MS2 run on BeCuF₄ (P2₁/c, No. 14) finished: net spin moment = 0.17 Bohr magnetons per atom